Computed values

* La6Sb3As2P (space group C2/m): HSE06 hybrid DFT computed band gap 0.00 eV
* monoclinic Fr3P2 (space group C2/c): r2SCAN+rVV10 volume 39.7 A^3/atom
* monoclinic MgSbS2Cl (space group C2/m): r2SCAN+rVV10 elastic shear modulus 26.4 GPa, modulus of elasticity 64.7 GPa, Poisson ratio 0.23, D_calc 3.66 g cm⁻³, hydrostatic bulk modulus 37.2 GPa, A^U 0.52
* Ag2PSe4 (space group Cmcm): r2SCAN meta-GGA width of the hyperbolic region 0.80 eV, average interband dielectric loss factor ε″ over the 800–2500 nm band 3.3
* rhombohedral ordered Sr0.75Ca0.25Mg2 (space group R3m): r2SCAN meta-GGA 450 nm reflectance 50 %, 550 nm reflectance 78 %, 633 nm reflectance 82 %, 650 nm reflectance 82 %
* SrPt5Ge2 (space group Immm): r2SCAN meta-GGA elastic constant C11 205 GPa, elastic constant C12 114 GPa, elastic constant C13 118 GPa, elastic constant C22 330 GPa, elastic constant C23 119 GPa, elastic constant C33 219 GPa
* Mn3RhIr12 (space group P4/mmm): r2SCAN meta-GGA max. atomic-sphere spin moment ms 3.45 μ_B
* cubic IrCo2Si (space group F-43m): r2SCAN meta-GGA unscreened intraband plasma energy 5.23 eV, lowest plasmon frequency 20.99 eV, solar absorptivity of the opaque material 48 %, T_vis of a 10 nm film 19 %, average interband dielectric loss factor ε″ over the 800–2500 nm band 13